First-principles data

* triclinic NiPtV₁₀ in P1̄, triclinic: HSE12 (remark: doubtful: the cell and its end members may not have kept one structure) E_mix (ref. V₅Pt and V₅Ni, both C2/m) -1.389 meV per atom